Calculated properties

We ran r2SCAN+DMFT at 600 K on NaVSe₂ (R3̄m) (double counting: following, bands: r2scan, kelvin: 600) and found that its proportion of the DMFT states at the poorer bandgap edge belonging to one kind of magnetic ion is 80 %.